| Crystal | System | Theory | Remark | Result |
|---|---|---|---|---|
| a free-standing (112) film of 6 cation layers cut from tetragonal (P42/nmc) HfO2 | indexed on a 3.6 × 3.6 × 5.2 Å cell, bare, held to its symmetry | HSE06 on r2SCAN+rVV10 geometries | not checked against measurements; keeps its phase only while its symmetry is held; the k-mesh can miss a band edge | electron affinity from the bulk CBM, averaged over both surfaces 0.75 eV |
| the reaction Mo(NH2)Br2* + H* → Mo(NH2)Br* + HBr* on Mo/N-terminated β-Mo2N(001) | - | r2SCAN+rVV10//rev-vdW-DF2 | the same calculation in rev-vdW-DF2 missed its lab check; close to its periodic image, so may depend on the cell's size; no saddle, and the path may rise further | peak energy of the proposed reaction pathway with respect to the separately adsorbed reactants 2.38 eV |
| indium monophosphide (InP) | point defect Ge_{P}, charge -1, atom: In with 1 Ge at 2.55 Å and 3 P at 2.58 Å, 2.5 Å from the defect | HSE06 ΔSCF on r2SCAN geometries | such values missed their lab check, which had only other elements; one k-point can split like atoms by about 0.3 eV | In 3d core-level shift (CLS) referenced to the ideal bulk crystal -0.63 eV |
| amorphous In-Zn-O with In:Zn = 1:5 | O atom (bonded to 1 In and 3 Zn; 3.65 Å from the defect) at interstitial H (charge -1; as a hydroxyl; nearest metals Zn at 2.3 Å, Zn at 2.3 Å, In at 2.5 Å, Zn at 2.6 Å and Zn at 2.6 Å) | r²SCAN | not checked against measurements; a learned potential made the glass; it may ionize in a larger cell; metals trap two of the electrons, and in HSE06 such forms are almost never as stable as charge +1; includes a lasting rearrangement of the glass; without the cell's charged background, about 0.2 eV higher per unit of positive charge; with the core hole its sign may differ | ΔEB(O 1s, initial state) with respect to the pristine-film O average 0.06 eV; initial-state O 1s core-level binding energy shift relative to the same atom in the defect-free structure -0.02 eV |
| Ge(100)-(2×1) with coadsorbed OH and H (one pair per dimer, all OH along one edge of the dimer row) | band of the O-H stretch of OH bonded to Ge (one mode per cell) at the reacting site after the step O-H* + Hf(NEtMe)4 → O-Hf(NEtMe)3* + HNEtMe, 1.3 nm² surface cell | GGA-PBEsol | not checked against measurements; the product may have lower forms | IR intensity per cell from the dynamic dipole normal to the surface 4.8 km/mol |
| gas-phase dissociative ionization e⁻ + BEt → B + C2H5⁺ + 2 e⁻ | - | PBE0-D3(BJ)//ωB97X-D3(BJ) | not checked against measurements | thermodynamic threshold energy at 0 K 11.85 eV |
| CN/Mo(321) | supercell area of 1.11 nm² | optB88-vdW//rev-vdW-DF2 | - | adsorbate formation energy, averaged over all adsorbates at 9.9/nm², with respect to CH4(g), NH3(g) and H2(g) 1.05 eV; adsorbate formation energy, averaged over all adsorbates at 10.8/nm², with respect to CH4(g), NH3(g) and H2(g) 1.19 eV |
| interstitial H at the interfaces of SiO2 on both polar surfaces of GaN | z = 4.8 Å into the GaN from interface 2, GaN N face (000-1) against SiO2, coordination 1 N (q = +1) and 3 Ga (q = -1) | HSE | one site in one model; this method missed its lab check | a_iso (1H, atom with the most spin, q = 0) 1163.4 MHz |
| C-type scandium sesquioxide | point defect H_{i}, charge -1, atom: Sc with 6 O at 2.07 to 2.26 Å and 1 H at 2.10 Å, 2.1 Å from the defect | PBEsol ΔSCF on r2SCAN geometries | such values missed their lab check, which had only other elements | Sc 2p BE shift referenced to the same crystallographic site in the pristine host -0.39 eV; Sc 2p core-level binding energy shift relative to the average over Sc sites in the perfect crystal -0.41 eV |
| amorphous In-Zn-O with In:Zn = 1:2 | Zn atom (bonded to 4 O; 3.77 Å from the defect) at interstitial H (charge +1; as a hydroxyl; nearest metals Zn at 2.5 Å, In at 2.5 Å, In at 2.7 Å, In at 2.7 Å and In at 2.8 Å) | LAK on r2SCAN geometries | such values missed their lab check; a learned potential made the glass | ⁶⁷Zn quadrupole coupling constant (C_Q) -20.1 MHz |
| Pt(CH3)2(CO)2 adsorbate on PtSi(011) with Si termination, indexed with axes b < a < c | - | RPBE//rev-vdW-DF2 | the same calculation in rev-vdW-DF2 missed its lab check | adsorption energy E_ads (negative = bound) -0.20 eV; reaction energy to form it from solid platinum and gaseous CH4, H2O and H2 5.93 eV |
| borophosphosilicate glass with a 3:2:14 molar ratio of boron to phosphorus to silicon (model composition Si28B6P4O75) | reaction Si-O + H2O → Si-OH + H-O of one molecule with one Si-O bond, a single typical 1.61 Å bond between the attacked Si (bound to 4 O) and the leaving O (bound to 2 Si, bond angle 144°) | r2SCAN+rVV10 | this method missed its lab check on reaction energies; the glass is a bond-switching model | ΔG of reaction at 25 °C, 1 bar per gas 1.01 eV; ΔG of reaction at 400 °C, 1 bar per gas 1.66 eV; ΔG of reaction at 900 °C, 1 bar per gas 2.49 eV |
| the gas-phase dissociation SiMe2Ph⁻ → SiMe2⁻ + Ph | - | ωB97M-V//ωB97X-D3(BJ) | not checked against measurements | dissociation energy at 0 K 3.96 eV |
| bare α-Al2O3(0001) | ordered monolayer of the phosphonic acid C11H25O3P (R-PO(OH)2 → RPO3H* + H*, R = undecyl, H* on a surface anion), 5.11 molecules per nm², 1 per cell | rev-vdW-DF2 | protons moved, so the layer isn't quite the equation's product; includes a rearrangement of the surface | number of gauche defects in the chains 0 per cell; mean number of adsorbate–substrate bonds 3 per molecule; average O–Al bond length (molecule–surface) 1.84 Å |
| a-InGaZnO (In:Ga:Zn = 2:1:1) | O atom (bonded to 2 In, 1 Ga and 1 Zn; to 1 In, 1 Ga and 1 Zn without the defect; 3.90 Å from the defect) at interstitial H (charge +1; as a hydroxyl; nearest metals Zn at 2.5 Å, In at 2.6 Å, In at 2.7 Å, In at 2.9 Å and In at 3.2 Å) | HSE06 on r2SCAN geometries | such values missed their lab check; a learned potential made the glass | ¹⁷O NMR quadrupolar coupling parameter C_Q -2.42 MHz |
| elemental silicon (Si) | vanadium at an interstitial site, charge +2, spin 3/2, about Td symmetry, nucleus: Si with 4 Si at 2.35 to 2.36 Å, 6.09 Å from the atom with the most spin, mean of 24 alike | r2SCAN on HSE06 geometries | - | Voronoi spin population of the atom 0.003 electrons |